DFT results

| formula | space group | method | result |
|---|---|---|---|
| AuGa₇Sr₂ | P4mm | r²SCAN | Re(ε) at 633 nm -3.1; imaginary dielectric function ε_2(633 nm) 24 |
| CP₃S₄Sc₈ | R3̄m | r²SCAN | volume per atom 18 Å^3/atom |